First-principles data

Within PBEsol, Mg2ScZn6 (space group P6/mmm, hexagonal) (keeping the Mg2TiZn6 lattice) is found to have a DOS near EF (about ±0.2 eV) of 0.454 states/eV per atom. CaAgSi3 (space group I4mm) was studied in r²SCAN+SOC, where its DOS near EF (about ±0.2 eV) equals 0.202 states/eV per atom.